First-principles data

| crystal | symmetry | case | method | remark | result |
|---|---|---|---|---|---|
| L12 Pt₃Sn | - | +2% uniaxial strain along [111] | r²SCAN | - | density of states N(E) averaged over approximately EF ± 0.2 eV 0.290 states/eV per atom; mean Fermi velocity ⟨vF⟩ 3.130 10⁵ m/s; E(ε) − E(0) 3.789 meV/atom; longitudinal stress in uniaxial tension (+) or compression (−) 3.786 GPa |
| Ca₃MoO₆ | C2/m | - | TM | doubtful: it includes the strain energy of another functional's geometry | formation energy from the elements -2.73 eV atom⁻¹ |
| In2AsPS6 | Pmmn | - | PET-OMAD-S (machine-learned potential) | - | formation energy from the elements -0.14 eV atom⁻¹ |
| HgI | I4/mmm | -3% biaxial strain in the (001) plane, other dimensions held | HSE06+D3 | - | calculated minimum direct band gap 2.625 eV; E(ε) − E(0) 4.567 meV/atom; mean in-plane normal stress in the tension-positive convention -0.779 GPa |
| Mg2PtO4 | Cmmm | - | MACE-MPA-0 (machine-learned potential) | - | modulus of rigidity (Hill average) 54.93 GPa; E_VRH 141.1 GPa; Poisson's ratio (Voigt–Reuss–Hill average) 0.284; longitudinal sound velocity vl (polycrystalline) 5.363 km s⁻¹; vt (polycrystal) 2.943 km s⁻¹; elastic Debye temperature θD 432.6 K |
| BaW₂O₆ | P3̄1m | - | GGA-PBEsol | - | bulk modulus 93 GPa |
| LaZnSb | P6₃/mmc | - | HSE | - | density of states N(E) averaged over approximately EF ± 0.4 eV 0.337 states/eV per atom |
| Ga₂Te₅ | Cmc2₁ | +0.8% uniaxial strain along [100] | HSE06+D3 | - | V/N 32.8 Å³ per atom |
| UPdZn | P6̄2m | - | SevenNet-0 (machine-learned potential) | not the ground state; without LO-TO splitting | highest phonon wavenumber at q = 0 (without LO–TO splitting) 223 cm⁻¹ |
| CaWO₃ | Imma | - | GGA-PBEsol | - | density of states N(E) averaged over approximately EF ± 0.4 eV 0.441 states/eV per atom |
| Ga₆SbN₂As₅ | Cm | - | PET-OMat-S (machine-learned potential) | - | V/N 20.5 Å³ per atom |
| NaAg2AlH6 | Fm-3m | - | HSE | - | calculated band gap Eg 1.58 eV |
| SrAg₂Pb₂ | P4/nmm | - | r²SCAN | - | formation energy from the elements -0.27 eV atom⁻¹ |
| HgSiS | P3m1 | - | r²SCAN+rVV10 | - | calculated band gap Eg 0.57 eV |
| CaBi₂HfO₆ | R3 | - | mBJ | doubtful | directionally averaged hole effective mass (harmonic mean) 3.362 mₑ |
| Mn3CoPtNi7 | Pmm2 | - | HSE | doubtful: it includes the strain energy of another functional's geometry | formation energy from the elements -0.29 eV atom⁻¹ |